Calculated properties

With LDA, we obtain for AgTlMnTe2 [F222] a net spin moment of 0.00 Bohr magnetons per atom.
Calculations on MnNi7 [R-3m] (constrained to the MnPd7 lattice) with r²SCAN yield a net spin moment of 0.62 Bohr magnetons per atom.